{"compound": "In3AlLa2Te6", "space_group": "Cm, monoclinic", "method": "vdW-DF3-opt1", "remark": "doubtful: it includes the strain energy of another functional's geometry", "LaInTe2–AlInTe2 mixing energy (R3m endmembers as reference) [meV per atom]": 52.84}